Calculated properties

HSE06 gives N on O's site next to Nb on Hf's site in monoclinic HfO2 (P21/c) a spin magnetic moment in the +5 charge state of 1 Bohr magnetons, a spin magnetic moment in the +3 charge state of 1 Bohr magnetons, a spin magnetic moment in the 0 charge state of 0 Bohr magnetons, a spin magnetic moment in the -1 charge state of 1 Bohr magnetons and a spin magnetic moment in the -2 charge state of 2 Bohr magnetons.